Simulation summary

Calculations on Zr2Ru5SiB2 (P4/mbm) with r2SCAN meta-GGA yield an interband ε2 (3 eV) of 21 and an interband ε2 (5 eV) of 13. Calculations on RhSnTe4 (C2/m) with r²SCAN+rVV10 yield an electrons per atom (filled shells, Rh 4d) of 8.3, a band centre from the Fermi level (filled shells, Rh 4d) of -2.65 eV, an electrons per atom (filled shells, Sn 5s) of 1.5, a band centre from the Fermi level (filled shells, Sn 5s) of -7.38 eV, an electrons per atom (filled shells, Sn 5p) of 2.3 and an electrons per atom (filled shells, Te 5s) of 1.8. With r²SCAN+rVV10, we obtain for CdNaCsS2 (I-4m2) a volume of 27.3 Å³ per atom. With r²SCAN+U, we obtain for MoWGaO6 (Pc) a bulk over shear modulus of 2.22, a longitudinal sound speed of 7.16 km/s, a transverse sound speed of 3.80 km/s, a mean sound speed of 4.24 km/s, a Debye temperature of 569 K and a minimum lattice thermal conductivity of 1.7 W/(m K). Calculations on AlMn2MgGe2 (P4mm) with r2SCAN meta-GGA yield a largest spin moment within a sphere of 3.46 μB, a mean spin splitting in the top 1 eV of filled states of 0.181 eV, a mean spin splitting in the bottom 1 eV of empty states of 0.15 eV, a largest spin polarisation of a current of 15 % and a best other order less best altermagnet of 25 meV per magnetic atom. With r2SCAN meta-GGA, we obtain for Mo3Nb2Ti3 (Immm) an elastic constant (C11) of 255 GPa, an elastic constant (C12) of 123 GPa, an elastic constant (C13) of 128 GPa, an elastic constant (C22) of 227 GPa, an elastic constant (C23) of 131 GPa and an elastic constant (C33) of 257 GPa. Calculations on Sn4Pt3PdSr2 (P-4m2) with r2SCAN meta-GGA yield a formation energy of -0.84 eV per atom. With r2SCAN meta-GGA, we obtain for PbNaF3 (R3c) a mean electron effective mass of 0.71 electron masses. Calculations on Ag2La3 (P4/mmm) with r2SCAN meta-GGA yield a volume of 29.9 Å³ per atom. Calculations on NaAc5S8 (I-4) with r²SCAN+rVV10 yield an electrons per atom (filled shells, Ac 6d) of 1.8, an electrons per atom (filled shells, Ac 5f) of 0.5, a band centre from the valence band top (filled shells, Ac 5f) of -2.53 eV, an electrons per atom (filled shells, S 3p) of 4.6 and a band centre from the valence band top (filled shells, S 3p) of -1.55 eV. Calculations on CrFeKF6 (C2/c) with r²SCAN+U yield a magnetisation of 0.58 T. With r2SCAN meta-GGA, we obtain for Cs2AgScF6 (Fm-3m) a formation energy of -3.21 eV per atom.